Simulation summary

Compound	Space group	System	Functional	Result
ZrTa₃Ga₂ (110) surface	Fmm2, orthorhombic	slab thickness = 8.9 Å	r2SCAN	work function 4.01 eV
Ba₂Sr₃Au₂O₈	Fmm2, orthorhombic	-	HSE06	formation energy -1.99 eV per atom